{"formula": "La₂Ni₈P", "sg": "Amm2", "xc": "r2SCAN", "remark": "metallic, and in good metals electrons carry most of the heat", "bulk over shear modulus": 2.61, "longitudinal sound speed [km/s]": 5.13, "transverse sound speed [km/s]": 2.58, "mean sound speed [km/s]": 2.90, "Debye temperature [K]": 354, "minimum lattice thermal conductivity [W/(m K)]": 0.97}
{"formula": "Sc₄TaCo₅", "sg": "P4/mmm", "xc": "r2SCAN", "remark": "metallic, and in good metals electrons carry most of the heat", "bulk over shear modulus": 1.65, "longitudinal sound speed [km/s]": 5.47, "transverse sound speed [km/s]": 3.17, "mean sound speed [km/s]": 3.52, "Debye temperature [K]": 421, "minimum lattice thermal conductivity [W/(m K)]": 1.1}
{"formula": "ZnCo₃O₇", "sg": "R3̄", "xc": "r2SCAN+U", "bulk over shear modulus": 2.59, "longitudinal sound speed [km/s]": 5.88, "transverse sound speed [km/s]": 2.97, "mean sound speed [km/s]": 3.33, "Debye temperature [K]": 458, "minimum lattice thermal conductivity [W/(m K)]": 1.4}
{"formula": "Ba₂TiIrO₆", "sg": "Fm3̄m", "xc": "r2SCAN", "remark": "metallic, and in good metals electrons carry most of the heat", "bulk over shear modulus": 1.90, "longitudinal sound speed [km/s]": 6.34, "transverse sound speed [km/s]": 3.53, "mean sound speed [km/s]": 3.93, "Debye temperature [K]": 500, "minimum lattice thermal conductivity [W/(m K)]": 1.4}
{"formula": "Ca3SiO5", "sg": "P63mc", "xc": "r2SCAN", "bulk over shear modulus": 1.88, "longitudinal sound speed [km/s]": 7.62, "transverse sound speed [km/s]": 4.25, "mean sound speed [km/s]": 4.73, "Debye temperature [K]": 590, "minimum lattice thermal conductivity [W/(m K)]": 1.6}
{"formula": "Sc₂Mg₂Cu", "sg": "I4/mmm", "xc": "r2SCAN", "remark": "metallic, and in good metals electrons carry most of the heat", "bulk over shear modulus": 1.69, "longitudinal sound speed [km/s]": 5.64, "transverse sound speed [km/s]": 3.25, "mean sound speed [km/s]": 3.60, "Debye temperature [K]": 391, "minimum lattice thermal conductivity [W/(m K)]": 0.90}
{"formula": "SrLaSeS", "sg": "R3m", "xc": "r2SCAN+rVV10", "remark": "metallic, and in good metals electrons carry most of the heat", "bulk over shear modulus": 1.72, "longitudinal sound speed [km/s]": 4.74, "transverse sound speed [km/s]": 2.71, "mean sound speed [km/s]": 3.01, "Debye temperature [K]": 297, "minimum lattice thermal conductivity [W/(m K)]": 0.62}
{"formula": "KHCO₃", "sg": "P2₁/c", "xc": "r2SCAN+rVV10", "bulk over shear modulus": 2.60, "longitudinal sound speed [km/s]": 4.49, "transverse sound speed [km/s]": 2.26, "mean sound speed [km/s]": 2.54, "Debye temperature [K]": 329, "minimum lattice thermal conductivity [W/(m K)]": 0.95}
{"formula": "CaZn₂F₆", "sg": "C2/m", "xc": "r2SCAN", "bulk over shear modulus": 2.72, "longitudinal sound speed [km/s]": 5.11, "transverse sound speed [km/s]": 2.54, "mean sound speed [km/s]": 2.85, "Debye temperature [K]": 356, "minimum lattice thermal conductivity [W/(m K)]": 1.0}
{"formula": "Hf4ZrC5", "sg": "I4/m", "xc": "r2SCAN", "remark": "metallic, and in good metals electrons carry most of the heat", "bulk over shear modulus": 1.28, "longitudinal sound speed [km/s]": 6.59, "transverse sound speed [km/s]": 4.07, "mean sound speed [km/s]": 4.49, "Debye temperature [K]": 575, "minimum lattice thermal conductivity [W/(m K)]": 1.5}
{"formula": "Be(NO₃)₂·4H₂O", "sg": "I4̄2d", "xc": "r2SCAN+rVV10", "bulk over shear modulus": 2.73, "longitudinal sound speed [km/s]": 4.74, "transverse sound speed [km/s]": 2.35, "mean sound speed [km/s]": 2.64, "Debye temperature [K]": 371, "minimum lattice thermal conductivity [W/(m K)]": 1.2}
{"formula": "MgZn₂Al₃", "sg": "Immm", "xc": "r2SCAN", "remark": "metallic, and in good metals electrons carry most of the heat", "bulk over shear modulus": 2.42, "longitudinal sound speed [km/s]": 5.44, "transverse sound speed [km/s]": 2.81, "mean sound speed [km/s]": 3.15, "Debye temperature [K]": 363, "minimum lattice thermal conductivity [W/(m K)]": 0.93}
{"formula": "YCrWO₆", "sg": "Pna2₁", "xc": "r2SCAN+U", "bulk over shear modulus": 1.83, "longitudinal sound speed [km/s]": 6.80, "transverse sound speed [km/s]": 3.83, "mean sound speed [km/s]": 4.26, "Debye temperature [K]": 563, "minimum lattice thermal conductivity [W/(m K)]": 1.6}
{"formula": "CsCl-type GdAg", "sg": "Pm-3m", "xc": "r2SCAN", "remark": "metallic, and in good metals electrons carry most of the heat", "bulk over shear modulus": 2.43, "longitudinal sound speed [km/s]": 3.43, "transverse sound speed [km/s]": 1.77, "mean sound speed [km/s]": 1.98, "Debye temperature [K]": 203, "minimum lattice thermal conductivity [W/(m K)]": 0.46}
{"formula": "orthorhombic CsPbBr₃", "sg": "Pnma", "xc": "r2SCAN+rVV10", "bulk over shear modulus": 2.74, "longitudinal sound speed [km/s]": 2.42, "transverse sound speed [km/s]": 1.20, "mean sound speed [km/s]": 1.35, "Debye temperature [K]": 118, "minimum lattice thermal conductivity [W/(m K)]": 0.23}
{"formula": "MnScInS₄", "sg": "Imma", "xc": "r2SCAN", "bulk over shear modulus": 2.76, "longitudinal sound speed [km/s]": 5.51, "transverse sound speed [km/s]": 2.72, "mean sound speed [km/s]": 3.06, "Debye temperature [K]": 326, "minimum lattice thermal conductivity [W/(m K)]": 0.78}